crystal & space group & functional & result & measured \\
\hline
CoSiN$_2$ & No. 33 & r2SCAN+rVV10 & ρ$_{calc}$ 4.73 g/cm³; E$_{hull}$ (compound itself excluded from the hull) 35 meV atom⁻¹; cohesive energy per atom 5.61 eV/atom & - \\
Hf$_2$Te$_{11}$ & No. 12 & r2SCAN+D4 & ρ$_{calc}$ 6.52 g/cm³; E$_{hull}$ (compound itself excluded from the hull) 25 meV atom⁻¹; electronic density of states at the Fermi level N(E$_F$) 0.25 per eV per atom & - \\
RuAsP & No. 19 & r2SCAN meta-GGA & ρ$_{calc}$ 7.30 g/cm³; E$_{hull}$ (compound itself excluded from the hull) 17 meV atom⁻¹; cohesive energy per atom 4.74 eV/atom & RuAsP (loellingite, Pnnm): density = 7.41 g/cm³ (298 K) \\
Sr$_3$Lu$_2$Si$_3$O$_{12}$ & No. 230 & r2SCAN meta-GGA & ρ$_{calc}$ 5.68 g/cm³; E$_{hull}$ (compound itself excluded from the hull) 2 meV atom⁻¹; cohesive energy per atom 6.50 eV/atom & - \\
Sc5AlN6 & C2/m & r2SCAN meta-GGA & ρ$_{calc}$ 4.26 g/cm³; E$_{hull}$ (compound itself excluded from the hull) 103 meV atom⁻¹; cohesive energy per atom 6.36 eV/atom & - \\
Li$_2$O & No. 225 & r2SCAN+rVV10 & ρ$_{calc}$ 2.08 g/cm³; E$_{hull}$ (compound itself excluded from the hull) -737 meV atom⁻¹; cohesive energy per atom 4.03 eV/atom & density = 2013 kg/m³ (298 K), cohesive energy = 279.7 kcal/mol (experimental atomization energy per formula unit) \\
CsHf5N6 & R-3m & r2SCAN meta-GGA & ρ$_{calc}$ 11.50 g/cm³; E$_{hull}$ (compound itself excluded from the hull) 87 meV atom⁻¹; cohesive energy per atom 6.75 eV/atom; electronic density of states at the Fermi level N(E$_F$) 0.21 per eV per atom & - \\
Zr$_4$Mn$_3$Fe$_3$CoRu & No. 156 & r2SCAN meta-GGA & ρ$_{calc}$ 7.64 g/cm³; E$_{hull}$ (compound itself excluded from the hull) 67 meV atom⁻¹; cohesive energy per atom 5.01 eV/atom; electronic density of states at the Fermi level N(E$_F$) 0.64 per eV per atom & - \\
Sc$_2$BiSb & No. 166 & r2SCAN meta-GGA & ρ$_{calc}$ 6.65 g/cm³; E$_{hull}$ (compound itself excluded from the hull) 9 meV atom⁻¹; cohesive energy per atom 4.20 eV/atom; electronic density of states at the Fermi level N(E$_F$) 0.15 per eV per atom & - \\
Al$_{18}$AsN$_{17}$ & No. 122 & r2SCAN meta-GGA & ρ$_{calc}$ 3.37 g/cm³; E$_{hull}$ (compound itself excluded from the hull) 116 meV atom⁻¹; cohesive energy per atom 5.60 eV/atom & - \\
K$_3$LiMgNiAs$_2$S$_2$ & No. 17 & r2SCAN meta-GGA & ρ$_{calc}$ 2.85 g/cm³; E$_{hull}$ (compound itself excluded from the hull) 55 meV atom⁻¹; cohesive energy per atom 3.22 eV/atom & - \\
Si$_8$O$_{17}$ & No. 44 & r2SCAN meta-GGA & ρ$_{calc}$ 1.83 g/cm³; E$_{hull}$ (compound itself excluded from the hull) 38 meV atom⁻¹; cohesive energy per atom 6.29 eV/atom & - \\